First-principles data

gas-phase dissociative electron attachment e⁻ + ZrCp(NH2)2 → Zr(NH2)2⁻ + Cp
functional: ωB97M-V//ωB97X-D3(BJ)
remark: not checked against measurements
0 K thermochemical threshold energy: 4.11 eV

amorphous In-Zn oxide (In:Zn = 2:1), In atom (bonded to 4 O; to 5 O without the defect; 2.55 Å from the defect) at an O vacancy holding one H (charge +1; as H on metal; the missing O was bonded to 2 In and 2 Zn; nearest metals In at 2.1 Å, Zn at 2.2 Å, Zn at 2.6 Å, In at 2.6 Å and Zn at 3.3 Å)
functional: r²SCAN
remark: not checked against measurements; a learned potential made the glass; without the cell's charged background, about 0.2 eV higher per unit of positive charge; with the core hole its sign may differ
initial-state ΔBE(In 1s) vs. the In mean in the defect-free film: 0.26 eV
In 1s binding energy shift in the initial-state approximation, relative to the same atom without the defect: 0.40 eV

CoAl in Pm-3m, F trapped at a vacancy of Al, F next to 4 Al and 1 Co, one Co atom moved from its own site to a site of Al, including the vacancy's formation, F taken from F2 gas, removed Al referred to the pure element
functional: PBEsol on rescaled r²SCAN geometries
remark: not checked against measurements; run without spin, though r2SCAN would give the crystal moments; run without spin, though it lies lower with spin
E_sol (no ZPE): 1.75 eV
E_sol incl. r2SCAN ZPE: 1.75 eV

4H-SiC in P63mc, Al dopant on a Si site (Al_Si), 4H polytype, charge 0, spin 1/2, on the hexagonal site of Si, about C1 symmetry, nucleus: C with 3 Si at 1.85 to 1.86 Å and 1 Al at 1.99 Å, 3.23 Å from the atom with the most spin
functional: HSE
remark: the cell is far too small for this state; sensitive to the k-mesh
isotropic ¹³C hyperfine coupling constant: 6.27 MHz
dipolar ¹³C hyperfine coupling constant T (A∥ = a_iso + 2T): 8.64 MHz
net spin within the atom's Voronoi cell: 0.081 electrons
s-orbital spin population in the atom's PAW sphere: 0.002 electrons
p-orbital spin population in the atom's PAW sphere: 0.048 electrons

hydroxylated α-cristobalite SiO2(101) (single silanols, 4.9 OH/nm²), N atom (in C8H26N4Zr; bonded to H, 2 C and Zr) of reacted Zr(NMe2)4 (turned into C8H26N4Zr (with H2 from the slab, on O)), θ = 0.61 nm⁻²
functional: r²SCAN ΔSCF on r²SCAN+rVV10 geometries
remark: not checked against measurements; other products may be lower
N 1s core-electron binding energy shift (ΔCEBE) from N attached to 2 C and one Zr in gaseous Zr(N(CH3)2)4: 2.86 eV
initial-state effect on the N 1s XPS shift from N bound to 2 C and Zr in the free Zr(NMe2)4 molecule: 2.79 eV
final-state (screening) part of the N 1s shift (relative to N bonded to 2 C and Zr in gaseous Zr(NMe2)4): 0.07 eV

zinc-blende BP, Ti dopant on a B site (Ti_B), 1×10²⁰ cm⁻³ defects in the +1 charge state, Ti displaced from the lattice site on relaxation, without phonon–carrier scattering
functional: HSE06 (partly with r²SCAN force constants) + T-matrix and Boltzmann transport
remark: the same calculation in r2SCAN missed its lab check on dopants that give free carriers; from a small supercell, whose images affect the defect strongly
mean phonon-defect scattering rate τ⁻¹ at 1.5 THz from the mass perturbation VM alone: 0.051 ns⁻¹
mean phonon-defect scattering rate τ⁻¹ at 2 THz from the mass perturbation VM alone: 0.17 ns⁻¹
mean phonon-defect scattering rate τ⁻¹ at 3 THz from the mass perturbation VM alone: 1.1 ns⁻¹
mean phonon-defect scattering rate τ⁻¹ at 4 THz from the mass perturbation VM alone: 4.9 ns⁻¹
mean phonon-defect scattering rate τ⁻¹ at 6 THz from the mass perturbation VM alone: 89 ns⁻¹
mean phonon-defect scattering rate τ⁻¹ at 8 THz from the mass perturbation VM alone: 77 ns⁻¹

clean amorphous InGaZnO4, surface Zn atom (bonded to 3 O, and to F of the adsorbate; 1.6 Å below the adsorbate-free surface's top heavy atom; one of 2 alike) beside reacted ClF3 (split into ClF2 (on In and O) and F (on Zn)), θ = 0.86 nm⁻²
functional: r²SCAN+rVV10
remark: one small patch, and a learned potential made the glass; other products may be lower
minimum Zn–O bond length: 1.95 angstrom
largest bond length d(Zn–O): 2.03 angstrom
length of the Zn-F bond to the adsorbed species: 1.96 angstrom

the gas-phase dissociation IrCl(NH2)⁻ → Ir(NH2) + Cl⁻
functional: ωB97M-V//ωB97X-D3(BJ)
remark: not checked against measurements
fragmentation energy at 0 K: 2.55 eV

clean NiSi(010) (Pnma setting, b the shortest axis), Al atom (bonded to 2 C and Cl, and to 2 Ni of the surface) of intact adsorbed AlMe2Cl, θ = 0.89 nm⁻²
functional: r²SCAN on r²SCAN+rVV10 geometries
remark: the thin slab distorts; the surface is metastable, as it has a lower form; at best metastable, as a reacted form is lower
ground-state q_Bader(Al): 2.17 e
Bader atomic charge q(Al) in the core-hole final state, hole charge counted: 1.58 e
adsorbate Bader electron gain in the core-hole state (overstates charge transfer): 1.21

gas-phase reaction CoCl2(tmeda) + HF → CoFCl(tmeda) + HCl, tmeda: tetramethylethylenediamine
functional: ωB97M-V//PBE0-D3(BJ)
remark: not checked against measurements; the saddle lies below the separated products; the barrier from the reactants' complex may be much higher
Δ‡H (one step, 298 K, from separated reactants): 7.3 kJ mol⁻¹
ΔG‡ (298 K, 1 bar), one step, relative to separated reactants: 52 kJ mol⁻¹
ΔG‡ (500 K, 1 bar), one step, relative to separated reactants: 83 kJ mol⁻¹
ΔG‡ (700 K, 1 bar), one step, relative to separated reactants: 114 kJ mol⁻¹

electron-impact ion-pair formation from gas-phase BH2(CF3) giving BH(CF3)⁺ and H⁻
functional: CCSD(T)//ωB97X-D3(BJ)
remark: not checked against measurements
0 K thermochemical threshold energy: 12.71 eV

SiO2 on InGaZnO4 (both amorphous), O atom (bonded to 1 H at 0.97 Å, 1 Zn at 2.13 Å and 2 In at 2.25 to 2.29 Å; bonded to the added H; 2.4 Å into the amorphous InGaZnO4 from the interface) at a Ga vacancy with added H (charge 0; 2.8 Å into the amorphous InGaZnO4 from the interface) in a stack
functional: r²SCAN ΔSCF on HSE06 geometries
remark: atoms' shifts narrowly missed their lab check; one small model of the interface; includes a wider rearrangement of the stack
O 1s XPS peak shift toward higher binding energy from the average position inside the amorphous InGaZnO4 before the defect is introduced: 1.20 eV

BaPb in Cmcm, r2SCAN-optimized geometry with lattice parameters c < a < b
functional: GGA-PBEsol
ballistic conductance per unit area across the (111) plane: 0.178 ×10¹⁵ S/m²

gaseous GaHFCl⁺, doublet, cation of: chlorofluorohydridogallium
functional: ωB97X-D3(BJ)
harmonic vibrational wavenumber (mode 1 of 6, in increasing order): 100 cm⁻¹
harmonic vibrational wavenumber (mode 2 of 6, in increasing order): 223 cm⁻¹
harmonic vibrational wavenumber (mode 3 of 6, in increasing order): 470 cm⁻¹
harmonic vibrational wavenumber (mode 4 of 6, in increasing order): 522 cm⁻¹
harmonic vibrational wavenumber (mode 5 of 6, in increasing order): 777 cm⁻¹
harmonic vibrational wavenumber (mode 6 of 6, in increasing order): 2198 cm⁻¹

electron-impact ion-pair formation from gas-phase YOCl giving YO⁺ and Cl⁻
functional: r²SCAN-D4//ωB97X-D3(BJ)
remark: not checked against measurements
0 K thermochemical threshold energy: 7.24 eV

pristine mixed-dimer-terminated InP(001)-2×4, neutral C atom on P's site, 2.77 nm² simulation cell
functional: RPBE//r²SCAN+rVV10
remark: r2SCAN+rVV10 missed its lab check; a carrier lies partly on the slab's underside; includes a rearrangement of the surface
segregation energy from the seventh atomic layer to the top atomic layer (negative if favourable): 0.46 eV

V_O defect in the interface region of a-Al2O3 on a-In3GaZn2O8, mixed Ga/In/Zn coordination (1/1/1), 2.8 Å inside a-In3GaZn2O8 from interface 2
functional: HSE
remark: one site in one model; one charge is only metastable; the glass itself may hold the carrier; includes a wider rearrangement of the stack; not converged with the cell's size; a lower structure may be missing; this method missed its lab check; includes rebonding
ΔQ = (Σ mi ΔR_i²)^½ between charge states +2 and 0: 44.2 amu^½ Å

[Co(HO2)(H2O)5]²⁺ dissolved in water, octahedral, quintet, ligand bound by 1 O, protonated at O; ligand, in any protonation state: peroxide
functional: B3LYP-D4/C-PCM with no outer waters
remark: a ligand is largely a radical, so the oxidation state is only formal
Co–O bond distance to the ligand: 2.156 angstrom
shortest bond distance between cobalt and an aqua ligand: 2.082 angstrom
d_max(Co–OH2): 2.163 angstrom

bulk YF3 crystal in Pnma, etch reaction YF3(s) + HCl(g) → YF2Cl(g) + HF(g)
functional: r²SCAN+rVV10
overall reaction energy per removed atom: 4.81 eV

clean GaN(11-20), reaction SiH4(g) → SiH3* + H* (dissociative adsorption; SiH3 goes to the N atom and H to the Ga atom) at two bonded surface atoms (bare Ga and bare N), 1.14 nm² cell
functional: rev-vdW-DF2//r²SCAN+rVV10
remark: r2SCAN+rVV10 missed its lab check on barriers
ΔE‡ (from the adsorbed state): 0.46 eV
relative energy of the transition state (zero = separated reactants): -0.08 eV
backward reaction barrier: 1.59 eV
Ea,overall (largest energy increase from any state to a later one): 0.46 eV

anatase cell of 8 TiO2 units in which aluminum replaces 2 of the titanium atoms and 1 oxygen atom is missing, single quasirandom supercell with P-1 symmetry at zero stress
functional: r²SCAN+rVV10
remark: not checked against measurements; the anatase cell is partly reconstructed
smallest unit cell dimension: 3.404 angstrom
second-largest lattice parameter: 3.623 angstrom
longest cell parameter: 10.293 angstrom
V_cell/Z: 30.90 Å3
maximum displacement d_max from ideal sites: 1.28 angstrom

gaseous SiF2(NHtBu), name: (tert-butylamido)difluorosilicon
functional: ωB97M-V without VV10//ωB97X-D3(BJ)
remark: not checked against measurements
mean static electronic polarisability: 12.9 Å3

tetragonal (P42/nmc) ZrO2 with Y on 6.25% of the cation sites, Si on 3.12% of the cation sites and compensating vacancies on 1.56% of the O sites, stress-free, one quasi-random Zr29Y2SiO63 cell
functional: r²SCAN+rVV10
effective number of nearest neighbors of O: 3.2
mean bond length at O sites: 2.125 angstrom

bare Cu(111), Cl atom (in ClSi; bonded to Si) of reacted SiCl2 (split into ClSi (on Cu) and Cl (on Cu)), coverage 1.14 per nm²
functional: r²SCAN ΔSCF on r²SCAN+rVV10 geometries
remark: not checked against measurements; other products may be lower
Cl 2p3/2 binding energy plus the adsorbate-free surface's work function minus the 2p3/2 binding energy of Cl bonded to Si in gaseous SiCl2: -2.15 eV
Cl 2p3/2 CLS in the initial-state approximation, relative to Cl bonded to Si in gas-phase SiCl2, after addition of the adsorbate-free slab's work function: 0.34 eV
final-state relaxation contribution to the Cl 2p3/2 chemical shift from chlorine bonded to silicon in the free SiCl2 molecule, vacuum-referenced by adding the adsorbate-free surface's work function: -2.49 eV